In5GaP5As [P3m1] was studied in r2SCAN meta-GGA, where its E_form equals -0.37 eV per atom.
Pd₆RhMn [Fmmm] (in the MnRhNi₆ lattice) was studied in GGA-PBEsol, where its calculated bandgap energy equals 0.00 eV.
Fe7Co [Pmmm] was studied in PET-OMat-S (machine-learned potential), where its bulk modulus B equals 141 GPa.
AgCoCaSi₂ [I4̄m2] was studied in WC, where its magnetic moment equals 0.18 μ_B/atom.
Within r2SCAN meta-GGA, FeTa₆Sb₂ [P6̄2m] is found to have a bulk modulus B of 195 GPa.
HgCaGe [P4/nmm] was studied in r2SCAN meta-GGA, where its E_form equals -0.42 eV per atom.
Within OFR2, C6N4 [Pm-3m] is found to have a calculated bandgap energy of 3.17 eV.
Pd3ZnO6 [Cmmm] (-1.5% uniaxial strain along [010], other dimensions held) was studied in HSE06 hybrid DFT, where its calculated lowest direct bandgap equals 1.221 eV, its median ħω of optical transitions equals 4.786 eV, its strain-induced change in total energy equals 3.147 meV per atom and its stress along the uniaxial loading direction (positive for tension) equals -5.786 GPa.
RhCoBr₆ [R3̄] was studied in HSE06 hybrid DFT, where its maximum spin magnetic moment on a single atom equals 2.618 μ_B.
WO3 [Pbcn] (-3% biaxial strain in the (001) plane) was studied in HSEsol (remark: doubtful), where its conduction-band effective mass equals 0.39 m_0. In the lab, unstrained WO3 (P21/c) shows an electron mass of 0.9 m_e (298 K, approximate value).
ScOI [Pmmn] was studied in rVV10, where its E_form equals -2.82 eV per atom.
Within HSE06 hybrid DFT, Ga3BPAs2Sb [P1] is found to have a crystallographic density D_x of 5.209 g/cm3, a ⟨d_NN⟩ of 2.219 Å, a lattice parameter a of 5.515 Å, a unit cell dimension b of 5.520 Å, a lattice constant c of 6.693 Å and an average B-site bond length (4 nearest neighbors) of 2.136 Å.
Within rev-vdW-DF2, Ga2O2ClBr [Pmm2] is found to have an E_form of -1.60 eV per atom.
Ir₅W [Amm2] was studied in r2SCAN meta-GGA, where its calculated bandgap energy equals 0.00 eV.
Within PBEsol+SOC, SnPr₃ [Pm3̄m] is found to have an electronic density of states near the Fermi level (within about 0.2 eV) of 5.716 states/eV per atom, a maximum spin magnetic moment on a single atom of 2.134 μ_B and a maximum absolute site-resolved orbital moment m_orb of 1.486 μ_B.
Within r2SCAN meta-GGA, WMoN₂ [P6̄m2] (at a pressure of 5 GPa) is found to have a cell volume per atom of 10.1 Å3/atom.
Within rVV10, C₂₀H₂₀S₂ [P1̄] (at a pressure of 2 GPa) (remark: doubtful: two programs disagree under rVV10) is found to have a conduction-band effective mass of 2.10 m_0.
CdPb₃S₂Se₂ [R3m] was studied in vdW-DF-cx (remark: doubtful), where its conduction-band effective mass equals 0.15 m_0.
Within r2SCAN meta-GGA, AgPbOBr [P4/nmm] is found to have a calculated lowest direct bandgap of 0.688 eV.
Within PET-OMat-S (machine-learned potential), Ga₂ZnCuSc₄ [R3̄m] is found to have a lowest optical phonon frequency at Γ (imaginary shown as negative) of 67.59 cm⁻¹.
GaAg₂ScS₄ [P1] was studied in HSE06 hybrid DFT, where its calculated bandgap energy equals 2.89 eV.
Within PET-OMat-S+D3(BJ) (machine-learned potential), MgY2Se4 [I-4] is found to have an E_form of -1.41 eV per atom.
hcp Ar [P63/mmc] was studied in vdW-DF3-opt2, where its C13 equals 1.84 GPa, its C33 equals 8.50 GPa, its C44 equals 1.91 GPa and its ν (Hill average) equals 0.269. In experiments on Ar (solid, Fm-3m), the Poisson's ratio is 0.25 (0 K, sonic).
CSe2 [P42/mnm] (at 4 GPa) was studied in HSE06+D3, where its calculated bandgap energy equals 1.98 eV.